Simulation summary

| compound | case | theory | remark | distance from the projectile to its nearest atom (at 1 fs) [Å] | distance from the projectile to its nearest atom (at 6 fs) [Å] | distance from the projectile to its nearest atom (at 11 fs) [Å] | distance from the projectile to its nearest atom (at 16.4 fs) [Å] | distance from the projectile to its nearest atom (at 17.5 fs) [Å] | distance from the projectile to its nearest atom (at 23.9 fs) [Å] |
|---|---|---|---|---|---|---|---|---|---|
| rearranged form of amorphous SiO2 with F | one impact of a neutral 35 eV Ar atom, incident along the normal, aimed at a point 0.1 Å from the highest Si atom, on a line that passes 0.89 Å from F 0.8 Å above the top and 0.10 Å from Si 0.4 Å below the top, slab at 0 K, depths below the host's highest atom, negative above it | r2SCAN molecular dynamics | one trajectory, not a mean; a learned potential made the glass | 3.25 | 2.63 | 2.04 | 1.61 | 1.59 | 1.86 |